Computed values

When wurtzite LiBr (#186) is calculated with r2SCAN+rVV10, at 0 K, by one route, the spontaneous electric polarisation (P<sub>s</sub>) is 26.3 μC/cm².